Relaxed structures from a DFT study of these cases:
- a layer of atomic N on the Si/Ti-terminated TiSi(210) surface; axes b < c < a, 10.3 N atoms/nm²
- subsurface interstitial N under the Si/Ti-terminated TiSi(210) surface; axes b < c < a
- inward diffusion of N at the Si/Ti-terminated TiSi(210) surface; axes b < c < a
- outward diffusion of N at the Si/Ti-terminated TiSi(210) surface; axes b < c < a
- the transition state for diffusion of N into the Si/Ti-terminated TiSi(210) surface; axes b < c < a

They can include metastable forms, forms that only their symmetry keeps from distorting, and reference structures, such as a clean host or a free molecule. Many lattices were held, and may come from another functional. Learned potentials proposed many of the starting structures, and made any amorphous part.

A slab (10 N, 40 Si and 40 Ti atoms), relaxed in rev-vdW-DF2 with the first 24 atoms held:
90
Lattice="10.9641 0 0 -4.5495 8.8918 0 0 0 24" pbc="T T F"
Si 2.249 3.132 5.5
Si 7.063 4.437 5.5
Si -0.026 7.578 5.5
Si 4.788 8.883 5.5
Ti 0.701 1.08 5.642
Ti 4.493 4.382 5.642
Ti -1.574 5.526 5.642
Ti 2.218 8.828 5.642
Ti 3.853 1.25 6.136
Ti 8.75 2.393 6.136
Ti 1.578 5.696 6.136
Ti 6.475 6.839 6.136
Si 6.18 2.338 6.278
Si 0.03 3.644 6.278
Si 3.905 6.785 6.278
Si -2.245 8.089 6.278
Si -0.157 1.901 7.926
Si 4.657 3.206 7.926
Si -2.432 6.347 7.926
Si 2.382 7.652 7.926
Ti 2.087 3.151 8.068
Ti 6.984 4.295 8.068
Ti -0.188 7.597 8.068
Ti 4.709 8.741 8.068
Ti 1.444 0.031 8.568
Ti 6.35 1.154 8.574
Ti -0.832 4.465 8.587
Ti 4.077 5.604 8.558
Si 3.775 1.113 8.698
Si 8.592 2.404 8.705
Si 1.503 5.547 8.707
Si 6.319 6.863 8.708
Si 2.251 1.998 10.329
Si 6.138 5.11 10.327
Si -0.019 6.412 10.326
Si 8.413 0.673 10.379
Ti -0.321 1.915 10.531
Ti 4.585 3.063 10.517
Ti -2.584 6.365 10.502
Ti 2.319 7.507 10.515
Ti 7.738 3.232 10.991
Ti 1.675 4.394 11.016
Ti 5.465 7.688 11.019
Ti -0.604 8.822 10.983
Si 6.197 1.164 11.132
Si 3.939 5.593 11.11
Si -3.198 8.805 11.113
Si -0.882 4.301 11.199
Ti 2.207 1.853 12.84
Si -2.442 5.167 12.769
Ti -0.125 6.321 12.823
Si 1.443 8.355 12.838
Si -0.126 0.814 12.908
Si 3.717 3.941 12.885
Ti 5.967 5.132 12.86
Ti 8.263 0.666 12.984
Ti 3.121 6.537 13.291
Ti -2.966 7.609 13.276
Ti 5.271 1.973 13.351
Si 7.634 3.039 13.581
Si 5.491 7.503 13.634
Si -0.801 8.884 13.552
Ti -0.729 3.3 13.74
Si 1.526 4.601 13.707
Si 5.948 3.788 15.041
Si -1.136 7.127 15.041
Si 1.485 2.663 15.097
Si 3.946 8.214 15.25
Ti 8.178 5.14 15.31
Ti 1.312 8.408 15.545
Ti -0.075 0.524 15.632
Si 2.592 6.022 15.67
Ti 2.873 0.778 15.929
N -1.376 4.018 15.904
Ti 5.298 6.06 15.924
Ti 8.123 1.878 15.964
Si 5.189 1.968 16.231
N 3.708 5.088 16.645
N 1.338 6.766 16.597
N 6.567 1.025 16.672
Si -0.265 2.978 16.71
N 7.041 6.077 16.68
N -3.128 8.766 16.772
N 9.815 1.516 16.896
Ti -0.23 5.708 17.073
N 3.744 2.07 17.166
Ti 2.616 3.62 17.24
Si -2.692 7.16 17.17
N 0.734 3.946 17.705
N -1.429 6.583 18.109

A slab (10 N, 40 Si and 40 Ti atoms), relaxed in rev-vdW-DF2 with the first 24 atoms held:
90
Lattice="10.9641 0 0 -4.5495 8.8918 0 0 0 24" pbc="T T F"
Si 2.249 3.132 5.5
Si 7.063 4.437 5.5
Si -0.026 7.578 5.5
Si 4.788 8.883 5.5
Ti 0.701 1.08 5.642
Ti 4.493 4.382 5.642
Ti -1.574 5.526 5.642
Ti 2.218 8.828 5.642
Ti 3.853 1.25 6.136
Ti 8.75 2.393 6.136
Ti 1.578 5.696 6.136
Ti 6.475 6.839 6.136
Si 6.18 2.338 6.278
Si 0.03 3.644 6.278
Si 3.905 6.785 6.278
Si -2.245 8.089 6.278
Si -0.157 1.901 7.926
Si 4.657 3.206 7.926
Si -2.432 6.347 7.926
Si 2.382 7.652 7.926
Ti 2.087 3.151 8.068
Ti 6.984 4.295 8.068
Ti -0.188 7.597 8.068
Ti 4.709 8.741 8.068
Ti 4.074 5.603 8.549
Ti 1.441 0.03 8.571
Ti 6.351 1.155 8.563
Ti -0.83 4.469 8.601
Si 3.771 1.114 8.688
Si 8.593 2.408 8.702
Si 1.497 5.55 8.717
Si 6.32 6.86 8.702
Si 2.247 2 10.321
Si 6.138 5.108 10.322
Si 8.414 0.675 10.369
Si -0.022 6.413 10.371
Ti -0.322 1.922 10.534
Ti 4.582 3.057 10.507
Ti -2.586 6.355 10.516
Ti 2.321 7.506 10.507
Ti 7.738 3.24 10.985
Ti 1.666 4.398 11.033
Ti 5.468 7.686 11
Ti -0.602 8.837 10.956
Si 6.201 1.165 11.113
Si 3.939 5.583 11.085
Si -3.19 8.798 11.121
Si -0.892 4.309 11.227
Ti 2.201 1.867 12.827
Si -2.452 5.169 12.84
Si 1.432 8.346 12.805
Si -0.126 0.802 12.886
Si 3.716 3.942 12.871
Ti 5.961 5.114 12.854
Ti -0.152 6.314 12.937
Ti 8.258 0.65 12.967
Ti 3.125 6.534 13.233
Ti 5.274 1.978 13.325
Ti -2.947 7.615 13.322
Si 3.762 0.012 13.503
Si 7.626 3.018 13.55
Si 5.498 7.485 13.598
Si 1.526 4.606 13.736
Ti -0.749 3.277 13.755
Si 5.996 3.782 15.042
Si 1.477 2.639 15.082
Si -1.164 7.258 15.143
Si 3.955 8.185 15.205
Ti 8.203 5.194 15.484
Ti 1.368 8.444 15.463
Ti -0.043 0.429 15.562
Si 2.663 6.024 15.608
N -1.44 3.741 15.795
Ti 2.904 0.819 15.867
Ti 8.183 1.839 15.913
Ti 5.286 6.032 15.877
Si 5.225 1.978 16.228
Ti 0.058 5.343 16.429
N 1.335 6.738 16.471
N 6.596 1.021 16.633
N 3.712 5.053 16.611
N -3.084 8.718 16.633
Si -0.306 2.788 16.711
N -1.512 6.412 16.731
N 6.892 6.031 16.798
N 9.809 1.328 16.912
N 3.783 2.061 17.165
Ti 2.648 3.583 17.203
Si -2.944 7.184 17.474
N 0.707 3.84 17.615

A slab (10 N, 40 Si and 40 Ti atoms), relaxed in rev-vdW-DF2 with the first 24 atoms held:
90
Lattice="10.9641 0 0 -4.5495 8.8918 0 0 0 24" pbc="T T F"
Si 2.249 3.132 5.5
Si 7.063 4.437 5.5
Si -0.026 7.578 5.5
Si 4.788 8.883 5.5
Ti 0.701 1.08 5.642
Ti 4.493 4.382 5.642
Ti -1.574 5.526 5.642
Ti 2.218 8.828 5.642
Ti 3.853 1.25 6.136
Ti 8.75 2.393 6.136
Ti 1.578 5.696 6.136
Ti 6.475 6.839 6.136
Si 6.18 2.338 6.278
Si 0.03 3.644 6.278
Si 3.905 6.785 6.278
Si -2.245 8.089 6.278
Si -0.157 1.901 7.926
Si 4.657 3.206 7.926
Si -2.432 6.347 7.926
Si 2.382 7.652 7.926
Ti 2.087 3.151 8.068
Ti 6.984 4.295 8.068
Ti -0.188 7.597 8.068
Ti 4.709 8.741 8.068
Ti 1.445 0.032 8.573
Ti 6.349 1.156 8.595
Ti -0.835 4.467 8.585
Ti 4.071 5.602 8.561
Si 3.774 1.111 8.698
Si 8.591 2.404 8.708
Si 1.495 5.554 8.701
Si 6.313 6.871 8.699
Si 2.261 1.985 10.347
Si 6.131 5.109 10.286
Si -0.019 6.406 10.35
Si 8.399 0.676 10.38
Ti -0.316 1.905 10.51
Ti 4.581 3.063 10.525
Ti -2.589 6.369 10.498
Ti 2.319 7.498 10.499
Ti 7.736 3.233 11.004
Ti 1.68 4.378 10.982
Ti 5.461 7.698 11.011
Ti -0.598 8.817 10.976
Si 3.931 5.593 11.13
Si -3.192 8.796 11.127
Si 6.193 1.179 11.193
Si -0.88 4.295 11.179
Si -2.432 5.167 12.737
Ti 6.017 5.178 12.748
Si 1.465 8.277 12.764
Si -0.143 0.805 12.86
Ti 2.2 1.834 12.88
Si 3.812 3.864 12.929
Ti -0.119 6.279 12.904
Ti 8.262 0.639 12.973
Ti -2.99 7.574 13.333
Ti 3.152 6.447 13.395
Si 1.572 4.469 13.544
Ti 5.404 1.837 13.644
Si 7.624 3.074 13.63
Si -0.807 8.835 13.555
Ti -0.73 3.297 13.701
Si 5.475 7.516 13.663
Si 5.631 4.071 14.874
Si 1.464 2.699 15.125
Si -1.1 7.178 15.176
Ti 8.245 5.08 15.255
Ti 1.299 8.166 15.314
Si 3.958 8.236 15.316
Ti -0.323 0.744 15.546
N 5.887 1.145 15.681
N -1.156 4.148 15.723
Ti 0.595 5.301 15.853
Si -3.541 7.418 15.864
Ti 2.752 0.732 15.991
Ti 7.78 2.008 16.036
Si 3.136 6.15 16.111
N 1.567 6.773 16.63
N 1.144 0.041 16.67
Si 5.176 2.259 16.736
Si -0.412 3.034 16.789
N 7.253 5.979 16.767
N 9.542 1.676 16.902
Ti 5.899 4.761 17.226
N 3.941 5.082 17.237
N 3.618 1.944 17.308
Ti 2.592 3.61 17.285
N 6.539 2.966 17.503
N 0.756 3.945 17.628

A slab (10 N, 40 Si and 40 Ti atoms), relaxed in rev-vdW-DF2 with the first 24 atoms held:
90
Lattice="10.9641 0 0 -4.5495 8.8918 0 0 0 24" pbc="T T F"
Si 2.249 3.132 5.5
Si 7.063 4.437 5.5
Si -0.026 7.578 5.5
Si 4.788 8.883 5.5
Ti 0.701 1.08 5.642
Ti 4.493 4.382 5.642
Ti -1.574 5.526 5.642
Ti 2.218 8.828 5.642
Ti 3.853 1.25 6.136
Ti 8.75 2.393 6.136
Ti 1.578 5.696 6.136
Ti 6.475 6.839 6.136
Si 6.18 2.338 6.278
Si 0.03 3.644 6.278
Si 3.905 6.785 6.278
Si -2.245 8.089 6.278
Si -0.157 1.901 7.926
Si 4.657 3.206 7.926
Si -2.432 6.347 7.926
Si 2.382 7.652 7.926
Ti 2.087 3.151 8.068
Ti 6.984 4.295 8.068
Ti -0.188 7.597 8.068
Ti 4.709 8.741 8.068
Ti 4.083 5.6 8.537
Ti 1.442 0.027 8.58
Ti 6.349 1.158 8.572
Ti -0.831 4.467 8.598
Si 3.771 1.109 8.701
Si 8.59 2.412 8.703
Si 1.498 5.554 8.701
Si 6.324 6.849 8.691
Si 2.246 1.988 10.337
Si 6.15 5.106 10.346
Si -0.031 6.41 10.343
Si 8.394 0.686 10.362
Ti -0.327 1.92 10.516
Ti 4.574 3.059 10.51
Ti -2.592 6.348 10.543
Ti 2.305 7.517 10.509
Ti 5.466 7.699 10.934
Ti 7.752 3.241 11.002
Ti 1.675 4.399 10.985
Ti -0.616 8.821 10.992
Si 6.174 1.183 11.14
Si 3.945 5.59 11.059
Si -3.192 8.789 11.147
Si -0.887 4.314 11.235
Si -0.148 0.844 12.849
Si 3.715 3.942 12.826
Si 1.418 8.376 12.838
Ti 8.22 0.703 12.946
Ti 2.195 1.852 12.865
Ti 5.994 5.122 12.937
Si -2.412 5.16 12.912
Ti -0.114 6.317 12.872
Ti 3.077 6.535 13.169
Ti 5.25 2.001 13.418
Ti -3.016 7.602 13.414
Si 5.417 7.563 13.436
Si 7.566 3.052 13.566
Si 1.51 4.526 13.587
Si -0.793 8.873 13.584
Ti -0.783 3.256 13.827
Si 1.525 2.712 15.116
Si 5.313 3.961 15.116
Si 3.933 8.203 15.125
Si -1.012 7.111 15.162
Ti -0.112 0.52 15.475
Si 2.956 5.954 15.544
Ti 7.877 4.678 15.64
Ti 1.385 8.247 15.583
Ti 5.572 6.382 15.735
Ti 2.999 0.899 15.948
N -1.364 3.884 15.867
Ti 8.076 1.765 15.974
Ti 0.487 5.181 15.992
Si -3.079 7.512 16.098
N 4.153 4.871 16.29
N 6.617 3.328 16.379
Si 5.459 1.978 16.529
N 1.672 6.537 16.575
N 1.452 0.212 16.749
N 6.572 0.715 16.774
Si -0.322 2.816 16.754
N 7.156 6.121 16.774
N 9.744 1.385 16.909
Ti 2.815 3.613 17.166
N 3.924 2.075 17.29
N 0.875 3.782 17.509

A slab (10 N, 40 Si and 40 Ti atoms), relaxed in rev-vdW-DF2 with the first 24 atoms held:
90
Lattice="10.9641 0 0 -4.5495 8.8918 0 0 0 24" pbc="T T F"
Si 2.249 3.132 5.5
Si 7.063 4.437 5.5
Si -0.026 7.578 5.5
Si 4.788 8.883 5.5
Ti 0.701 1.08 5.642
Ti 4.493 4.382 5.642
Ti -1.574 5.526 5.642
Ti 2.218 8.828 5.642
Ti 3.853 1.25 6.136
Ti 8.75 2.393 6.136
Ti 1.578 5.696 6.136
Ti 6.475 6.839 6.136
Si 6.18 2.338 6.278
Si 0.03 3.644 6.278
Si 3.905 6.785 6.278
Si -2.245 8.089 6.278
Si -0.157 1.901 7.926
Si 4.657 3.206 7.926
Si -2.432 6.347 7.926
Si 2.382 7.652 7.926
Ti 2.087 3.151 8.068
Ti 6.984 4.295 8.068
Ti -0.188 7.597 8.068
Ti 4.709 8.741 8.068
Ti 1.443 0.028 8.577
Ti 6.353 1.157 8.571
Ti -0.833 4.468 8.597
Ti 4.077 5.602 8.556
Si 3.777 1.111 8.699
Si 8.592 2.41 8.704
Si 1.499 5.554 8.706
Si 6.318 6.861 8.701
Si 2.262 1.989 10.334
Si 6.135 5.11 10.324
Si 8.413 0.676 10.362
Si -0.019 6.411 10.355
Ti -0.305 1.916 10.504
Ti 4.584 3.063 10.518
Ti -2.588 6.361 10.509
Ti 2.314 7.505 10.51
Ti 7.745 3.232 11.003
Ti 1.672 4.382 10.994
Ti 5.472 7.69 10.995
Ti -0.595 8.825 10.985
Si 6.2 1.17 11.132
Si 3.933 5.595 11.106
Si -3.175 8.789 11.138
Si -0.881 4.304 11.203
Si -0.126 0.8 12.827
Ti 5.979 5.116 12.848
Si -2.435 5.183 12.779
Si 1.467 8.356 12.827
Ti 8.277 0.688 12.923
Ti 2.214 1.846 12.852
Si 3.743 3.935 12.905
Ti -0.108 6.309 12.906
Ti 3.122 6.529 13.283
Ti 5.31 1.973 13.386
Ti -2.963 7.601 13.403
Si 7.642 3.049 13.583
Si 1.552 4.536 13.595
Si 5.485 7.499 13.588
Si -0.775 8.866 13.551
Ti -0.724 3.265 13.706
Si 1.544 2.725 15.112
Si 5.933 3.826 15.088
Si -0.998 7.164 15.201
Si 3.978 8.119 15.217
Ti 8.314 5.04 15.318
Ti -0.124 0.645 15.448
Ti 1.423 8.27 15.507
N -1.144 4.007 15.77
Ti 2.845 0.73 15.921
Ti 8.053 1.751 15.874
Ti 0.555 5.254 15.892
Si -3.265 7.4 16.006
Si 5.18 1.925 16.19
N 6.513 0.918 16.619
N 4.474 7.082 16.586
N 1.261 0.06 16.723
Si -0.326 2.889 16.779
N 1.56 6.715 16.782
N 9.69 1.484 16.859
Ti 5.562 5.472 16.891
N 7.37 5.964 16.89
N 3.783 1.857 17.197
Si 3.101 6.289 17.215
Ti 2.634 3.406 17.448
N 0.789 3.779 17.693
N 3.777 4.881 17.85

A slab (10 N, 40 Si and 40 Ti atoms), relaxed in rev-vdW-DF2 with the first 24 atoms held:
90
Lattice="10.9641 0 0 -4.5495 8.8918 0 0 0 24" pbc="T T F"
Si 2.249 3.132 5.5
Si 7.063 4.437 5.5
Si -0.026 7.578 5.5
Si 4.788 8.883 5.5
Ti 0.701 1.08 5.642
Ti 4.493 4.382 5.642
Ti -1.574 5.526 5.642
Ti 2.218 8.828 5.642
Ti 3.853 1.25 6.136
Ti 8.75 2.393 6.136
Ti 1.578 5.696 6.136
Ti 6.475 6.839 6.136
Si 6.18 2.338 6.278
Si 0.03 3.644 6.278
Si 3.905 6.785 6.278
Si -2.245 8.089 6.278
Si -0.157 1.901 7.926
Si 4.657 3.206 7.926
Si -2.432 6.347 7.926
Si 2.382 7.652 7.926
Ti 2.087 3.151 8.068
Ti 6.984 4.295 8.068
Ti -0.188 7.597 8.068
Ti 4.709 8.741 8.068
Ti 1.448 0.033 8.57
Ti 6.353 1.156 8.563
Ti -0.834 4.465 8.595
Ti 4.077 5.605 8.551
Si 3.775 1.113 8.699
Si 8.594 2.406 8.698
Si 1.498 5.551 8.706
Si 6.32 6.867 8.706
Si 2.249 1.989 10.344
Si 6.133 5.112 10.319
Si -0.023 6.412 10.349
Si 8.399 0.677 10.353
Ti -0.315 1.891 10.533
Ti 4.572 3.061 10.514
Ti -2.584 6.353 10.498
Ti 2.308 7.504 10.514
Ti 7.735 3.238 10.974
Ti 1.671 4.387 11.007
Ti 5.477 7.717 11.022
Ti -0.591 8.824 10.981
Si 6.184 1.17 11.118
Si 3.937 5.594 11.097
Si -3.158 8.774 11.124
Si -0.884 4.297 11.206
Ti 5.977 5.105 12.848
Si -2.439 5.231 12.778
Si 1.426 8.344 12.837
Ti 8.204 0.69 12.924
Si -0.121 0.756 12.902
Ti 2.187 1.852 12.873
Si 3.743 3.934 12.886
Ti -0.13 6.301 12.89
Ti 3.117 6.529 13.277
Ti 5.315 1.981 13.367
Ti -2.993 7.648 13.414
Si 7.607 3.134 13.528
Si 3.767 0.007 13.563
Si 1.563 4.551 13.598
Si 5.484 7.408 13.569
Ti -0.688 3.283 13.757
N 9.677 1.385 14.223
Si 6.003 3.86 15.059
Si 1.616 2.757 15.16
Si -0.962 7.196 15.186
Ti 8.361 5.051 15.328
Si 4.037 8.156 15.254
Ti 1.494 8.507 15.547
Ti -0.022 0.59 15.644
Ti 8.375 1.834 15.797
Si 2.901 6.134 15.808
N -1.232 3.861 15.867
Ti 3.052 0.885 16.015
Ti 0.529 5.268 15.994
Ti 5.566 6.117 15.986
Si -3.075 7.514 16.146
Si 5.385 2.05 16.3
N 6.756 1.085 16.631
N 1.47 6.83 16.578
N 4.006 5.151 16.743
N 7.317 6.008 16.744
N 1.575 0.157 16.903
Si -0.201 2.921 16.907
N 9.91 1.47 17.052
N 3.949 2.138 17.243
Ti 2.826 3.694 17.251
N 0.915 3.969 17.642

A slab (10 N, 40 Si and 40 Ti atoms), relaxed in rev-vdW-DF2 with the first 24 atoms held:
90
Lattice="10.9641 0 0 -4.5495 8.8918 0 0 0 24" pbc="T T F"
Si 2.249 3.132 5.5
Si 7.063 4.437 5.5
Si -0.026 7.578 5.5
Si 4.788 8.883 5.5
Ti 0.701 1.08 5.642
Ti 4.493 4.382 5.642
Ti -1.574 5.526 5.642
Ti 2.218 8.828 5.642
Ti 3.853 1.25 6.136
Ti 8.75 2.393 6.136
Ti 1.578 5.696 6.136
Ti 6.475 6.839 6.136
Si 6.18 2.338 6.278
Si 0.03 3.644 6.278
Si 3.905 6.785 6.278
Si -2.245 8.089 6.278
Si -0.157 1.901 7.926
Si 4.657 3.206 7.926
Si -2.432 6.347 7.926
Si 2.382 7.652 7.926
Ti 2.087 3.151 8.068
Ti 6.984 4.295 8.068
Ti -0.188 7.597 8.068
Ti 4.709 8.741 8.068
Ti 4.07 5.598 8.543
Ti 1.439 0.025 8.579
Ti 6.353 1.157 8.567
Ti -0.831 4.469 8.601
Si 3.774 1.106 8.699
Si 8.593 2.408 8.703
Si 1.489 5.562 8.702
Si 6.315 6.86 8.696
Si 2.252 1.976 10.337
Si 6.139 5.109 10.315
Si 8.406 0.675 10.366
Si -0.016 6.413 10.387
Ti -0.318 1.915 10.525
Ti 4.583 3.058 10.495
Ti -2.59 6.366 10.515
Ti 2.311 7.508 10.52
Ti 7.738 3.24 10.985
Ti 1.682 4.379 10.962
Ti 5.458 7.683 10.996
Ti -0.612 8.822 10.995
Si 6.188 1.173 11.119
Si 3.935 5.595 11.071
Si -3.198 8.785 11.142
Si -0.889 4.306 11.211
Si 3.765 3.904 12.809
Si -2.425 5.191 12.794
Ti 5.967 5.151 12.848
Si 1.417 8.393 12.818
Si -0.141 0.79 12.867
Ti 2.214 1.823 12.868
Ti 8.237 0.688 12.952
Ti -0.051 6.274 13.002
Ti 3.076 6.521 13.248
Ti 5.281 1.976 13.372
Ti -3.015 7.604 13.391
Si 1.493 4.293 13.479
Si 7.609 3.054 13.559
Si 5.42 7.51 13.567
Si -0.793 8.869 13.591
Ti -0.791 3.201 13.745
N 1.753 5.68 14.539
Si 5.977 3.86 15.031
Si 1.46 2.621 15.14
Si -1.087 7.217 15.228
Si 3.916 8.285 15.199
Ti 8.278 5.083 15.32
Ti -0.173 0.552 15.534
Ti 1.323 8.589 15.619
N -1.334 3.866 15.842
Ti 5.409 6.135 15.917
Si 2.713 6.355 15.925
Ti 2.92 0.847 16.037
Ti 8.161 1.95 15.97
Ti 0.362 5.308 16.017
Si -3.255 7.505 16.108
Si 5.226 2.106 16.278
N 6.581 1.135 16.729
N 3.782 5.233 16.664
N 7.139 6.004 16.716
N 1.263 6.914 16.707
Si -0.291 2.872 16.809
N 1.389 0.147 16.854
N 9.745 1.457 16.983
N 3.792 2.169 17.224
Ti 2.677 3.708 17.199
N 0.789 3.925 17.605

A slab (10 N, 40 Si and 40 Ti atoms), relaxed in rev-vdW-DF2 with the first 24 atoms held:
90
Lattice="10.9641 0 0 -4.5495 8.8918 0 0 0 24" pbc="T T F"
Si 2.249 3.132 5.5
Si 7.063 4.437 5.5
Si -0.026 7.578 5.5
Si 4.788 8.883 5.5
Ti 0.701 1.08 5.642
Ti 4.493 4.382 5.642
Ti -1.574 5.526 5.642
Ti 2.218 8.828 5.642
Ti 3.853 1.25 6.136
Ti 8.75 2.393 6.136
Ti 1.578 5.696 6.136
Ti 6.475 6.839 6.136
Si 6.18 2.338 6.278
Si 0.03 3.644 6.278
Si 3.905 6.785 6.278
Si -2.245 8.089 6.278
Si -0.157 1.901 7.926
Si 4.657 3.206 7.926
Si -2.432 6.347 7.926
Si 2.382 7.652 7.926
Ti 2.087 3.151 8.068
Ti 6.984 4.295 8.068
Ti -0.188 7.597 8.068
Ti 4.709 8.741 8.068
Ti 4.078 5.603 8.545
Ti 1.444 0.027 8.578
Ti 6.354 1.156 8.573
Ti -0.833 4.468 8.59
Si 3.776 1.11 8.699
Si 8.593 2.407 8.705
Si 1.5 5.551 8.699
Si 6.319 6.86 8.701
Si 2.253 1.986 10.335
Si 6.137 5.104 10.323
Si -0.021 6.414 10.346
Si 8.414 0.67 10.372
Ti -0.315 1.918 10.525
Ti 4.576 3.058 10.52
Ti -2.593 6.364 10.506
Ti 2.312 7.508 10.512
Ti 7.745 3.234 10.989
Ti 1.679 4.386 10.967
Ti 5.477 7.683 10.999
Ti -0.599 8.825 10.987
Si 6.197 1.167 11.133
Si 3.936 5.588 11.09
Si -3.182 8.791 11.144
Si -0.884 4.314 11.19
Si -2.447 5.179 12.78
Si 1.441 8.353 12.84
Si -0.134 0.791 12.86
Ti 2.19 1.861 12.865
Si 3.713 3.948 12.882
Ti 5.962 5.133 12.86
Ti -0.148 6.319 12.886
Ti 8.263 0.669 12.966
Ti 3.159 6.566 13.258
Ti 5.283 1.987 13.36
Ti -2.981 7.61 13.398
Si 7.634 3.035 13.568
Ti -0.762 3.227 13.625
Si 5.473 7.518 13.587
Si -0.788 8.884 13.565
Si 1.522 4.605 13.653
Si 1.365 2.608 15.075
Si 6.008 3.823 15.052
Si -1.037 7.171 15.194
Si 3.975 8.232 15.24
Ti 8.335 5.041 15.326
Ti -0.165 0.562 15.54
N 1.743 4.39 15.492
Ti 1.406 8.405 15.553
Si 2.768 5.979 15.694
N -1.251 3.872 15.874
Ti 2.874 0.845 15.951
Ti 8.111 1.868 15.972
Ti 5.426 6.086 15.972
Si -3.232 7.468 16.067
Si 5.215 2.004 16.193
Ti 0.262 5.35 16.542
N 1.489 6.774 16.625
N 6.546 1.034 16.691
N 7.191 5.974 16.71
N 1.39 0.096 16.828
N 3.9 5.214 16.819
Si -0.305 2.809 16.89
N 9.694 1.416 16.99
N 3.765 2.181 17.107
Ti 2.665 3.732 17.213
N 0.701 3.849 17.822

A slab (10 N, 40 Si and 40 Ti atoms), relaxed in rev-vdW-DF2 with the first 24 atoms held:
90
Lattice="10.9641 0 0 -4.5495 8.8918 0 0 0 24" pbc="T T F"
Si 2.249 3.132 5.5
Si 7.063 4.437 5.5
Si -0.026 7.578 5.5
Si 4.788 8.883 5.5
Ti 0.701 1.08 5.642
Ti 4.493 4.382 5.642
Ti -1.574 5.526 5.642
Ti 2.218 8.828 5.642
Ti 3.853 1.25 6.136
Ti 8.75 2.393 6.136
Ti 1.578 5.696 6.136
Ti 6.475 6.839 6.136
Si 6.18 2.338 6.278
Si 0.03 3.644 6.278
Si 3.905 6.785 6.278
Si -2.245 8.089 6.278
Si -0.157 1.901 7.926
Si 4.657 3.206 7.926
Si -2.432 6.347 7.926
Si 2.382 7.652 7.926
Ti 2.087 3.151 8.068
Ti 6.984 4.295 8.068
Ti -0.188 7.597 8.068
Ti 4.709 8.741 8.068
Ti 1.453 0.026 8.573
Ti 6.359 1.153 8.585
Ti -0.842 4.465 8.579
Ti 4.065 5.605 8.58
Si 3.792 1.11 8.696
Si 8.592 2.404 8.704
Si 1.486 5.561 8.664
Si 6.315 6.854 8.705
Si 2.258 1.982 10.291
Si 6.104 5.095 10.349
Si -0.032 6.39 10.328
Si 8.427 0.655 10.367
Ti -0.308 1.893 10.529
Ti -2.609 6.352 10.507
Ti 2.306 7.498 10.495
Ti 4.556 3.059 10.703
Ti 1.642 4.382 10.87
Ti 7.746 3.206 10.99
Ti 5.492 7.68 10.996
Ti -0.575 8.788 10.958
Si -3.152 8.791 11.144
Si 6.224 1.129 11.157
Si -0.899 4.295 11.185
Si 3.889 5.587 11.169
Ti 2.47 1.996 12.745
N 4.279 3.191 12.752
Si -2.491 5.148 12.762
Si 1.487 8.273 12.834
Ti 8.317 0.601 12.95
Si -0.021 0.793 12.893
Ti 5.813 4.903 12.892
Ti -0.162 6.292 12.869
Si 1.502 4.484 13.372
Ti 3.117 6.46 13.411
Ti -2.943 7.588 13.386
Ti 5.459 1.875 13.497
Si -0.746 8.874 13.535
Si 7.738 2.985 13.58
Si 5.505 7.417 13.551
Ti -0.682 3.221 13.676
Si 3.699 4.076 14.249
Si 1.579 2.664 14.966
Si 6.237 3.776 15.226
Si -0.918 7.201 15.181
Si 4.087 8.249 15.216
Ti -2.491 5.09 15.302
Ti 1.456 8.435 15.543
Ti -0.017 0.533 15.562
N -1.11 3.892 15.76
Ti 0.63 5.253 15.82
Ti 3.067 0.887 15.962
Ti 8.279 1.868 15.998
Ti 5.608 6.093 16.024
Si 2.962 6.318 16.077
Si -3.05 7.487 16.096
Si 5.434 1.959 16.351
N 7.368 5.997 16.748
N 1.405 6.858 16.654
N 1.537 0.158 16.792
N 6.779 0.97 16.758
Si -0.105 2.898 16.754
N 9.934 1.489 16.971
Ti 3.002 3.787 16.952
N 4.094 5.445 17.079
N 3.95 2.131 17.195
N 1.087 3.918 17.409
